Simulation summary

- trigonal Cd₂KRbAs₂ (space group #164): DFT-PBEsol heat of formation -0.37 eV per atom
- Ni2CuIn (space group I-4m2): PET-OMat-S (machine-learned potential) heat of formation -0.02 eV per atom
- monoclinic Al₂Ga₃BAs₆ (space group #5): rev-vdW-DF2 (remark: doubtful: it includes the strain energy of another functional's geometry) heat of formation -0.25 eV per atom
- orthorhombic Ti₂WHfO₈ (space group #65): DFT-r2SCAN heat of formation -3.04 eV per atom
- monoclinic Au₆RhZr₂ (space group #12): OFR2 (remark: doubtful: it includes the strain energy of another functional's geometry) heat of formation -0.47 eV per atom
- tetragonal CdRb₂Cl₂Br₂ (space group #139): r²SCAN+D4 heat of formation -1.86 eV per atom
- hexagonal AlYMg (space group #189): PET-OMAD-S (machine-learned potential) heat of formation -0.32 eV per atom
- monoclinic SnSr₅S₆ (space group #12): PET-MAD-S 1.6 (machine-learned potential) heat of formation -2.15 eV per atom
- hexagonal InSc₃N₂ (space group #194): DFT-HSE06 heat of formation -1.58 eV per atom
- trigonal Fe₅Si (space group #164): DFT (LDA) (remark: doubtful: it includes the strain energy of another functional's geometry) heat of formation -0.26 eV per atom
- trigonal Cr₂Mo₃W₃N₈ (space group #156): OFR2 (remark: doubtful: it includes the strain energy of another functional's geometry) heat of formation -0.55 eV per atom
- cubic Bi₄Ni₄Ce₃La (space group #215): DFT-r2SCAN (remark: doubtful: it includes the strain energy of another functional's geometry) heat of formation -0.67 eV per atom
- triclinic Cu₅Pt₄Ge (space group #2): r²SCAN+rVV10+SOC (remark: doubtful: it includes the strain energy of another functional's geometry) heat of formation -0.21 eV per atom
- PdCuGa (space group I4mm): WC heat of formation -0.33 eV per atom
- monoclinic Ni₂Pd₂Pt₅FeCoMn (space group #6): DFT-HSE06 (remark: doubtful: it includes the strain energy of another functional's geometry) heat of formation -0.32 eV per atom
- monoclinic In₃CdIr₂Sr₄ (space group #8): DFT-PBEsol heat of formation -0.32 eV per atom
- monoclinic CoFeTe₄ (space group #10), nanosheet, number of layers: 1: r²SCAN+rVV10 heat of formation 0.02 eV per atom
- monoclinic Mo₂NbSe₄Te₂ (space group #8), nanosheet, number of layers: 1: vdW-DF (remark: doubtful: it includes the strain energy of another functional's geometry) heat of formation -0.39 eV per atom
- BaI2O6 (space group C2/c): r²SCAN+D3(BJ)-ATM heat of formation -1.25 eV per atom; vs experimental value: formation enthalpy -1027 kJ/mol (298 K)
- monoclinic Al₈Nb₃ (space group #12): DFT-r2SCAN heat of formation -0.39 eV per atom
- monoclinic Sn₄SSe₇ (space group #8): HSE06+D3(BJ) (remark: doubtful: it includes the strain energy of another functional's geometry) heat of formation -0.45 eV per atom
- tetragonal IrSr₂N₂ (space group #139): PET-MAD-S 1.6 (machine-learned potential) heat of formation -0.74 eV per atom
- monoclinic W₂SeTe₃ (space group #6): rVV10 heat of formation -0.10 eV per atom
- monoclinic V₅Nb₅Ta₂ (space group #10): PET-OMAD-S (machine-learned potential) heat of formation 0.07 eV per atom